DFT results

Formula  Space group  Functional  E(VB) − E(VB−1) [eV]
CaSrSe2  P63/mmc  r²SCAN+rVV10  0.21